According to HISS+SOC, the (001) facet of MgGaAs (space group C2) (film thickness 7.5 Å) has a computed band gap of 0.0 eV. At the PBEsol level, the (010) facet of M'-GdTaO<sub>4</sub> (film thickness 16.4 Å) shows a computed band gap of 3.3 eV. At the r2SCAN level, LaYIrGa (space group Amm2) shows a computed band gap of 0.0 eV. At the LDA level, the (11-20) facet of Ca<sub>2</sub>Zn<sub>2</sub>SiGe (space group P-6m2) (film thickness 8.4 Å) shows a computed band gap of 0.2 eV. At the MN12-SX level, cubic NaNbO<sub>3</sub> shows a computed band gap of 3.3 eV. Experimentally, NaNbO3 (Pm-3m) has an optical gap of 3.29 eV (cubic, powder, polymerised gel synthesis, UV-visible absorption). According to HSE06, the (11-20) facet of NaCeSe<sub>2</sub> (space group R-3m) (film thickness 12.7 Å) has a computed band gap of 2.6 eV. At the N12-SX level, FrCdP (space group P4/nmm) shows a computed band gap of 0.9 eV. At the HSE06 level, a (001)-cut slab of LaRuIn<sub>4</sub> (≈15-Å-thick layer with the outermost In substituted by Al, indices in the ordered crystal's lattice basis) shows a computed band gap of 0.0 eV. At the HSE06 level, the (100) facet of CsGaP (space group Immm) (film thickness 5.8 Å) (remark: doubtful: the run may have ended in a false, metastable or unconverged electronic or spin state) shows a computed band gap of 0.0 eV. At the r2SCAN level, Mg<sub>4</sub>In<sub>3</sub> (space group Immm) shows a computed band gap of 0.0 eV. At the PBEsol+DMFT level, NbWS<sub>3</sub>Se (space group P2<sub>1</sub>/m) shows a computed band gap of 0.0 eV. According to r2SCAN, the (110) facet of W<sub>8</sub>Mo (space group I4/mmm) (film thickness 20.0 Å) has a computed band gap of 0.0 eV. According to r2SCAN, the (001) facet of MgInBr<sub>3</sub> (space group Pnma) (film thickness 22.7 Å) has a computed band gap of 2.3 eV. At the HSE06 level, a (001)-cut slab of Ti<sub>5</sub>WRu<sub>6</sub> (around 13 Å thick, {110} surface in the parent cubic setting, substitutional Ir on the outermost Ru sites) shows a computed band gap of 0.0 eV. At the HSE06 level, ZnHg3SSeTe2 (space group Fmm2, orthorhombic) shows a computed band gap of 0.4 eV. According to PBEsol, In<sub>2</sub>GaAs<sub>2</sub>Sb (space group C2/m) has a computed band gap of 0.0 eV.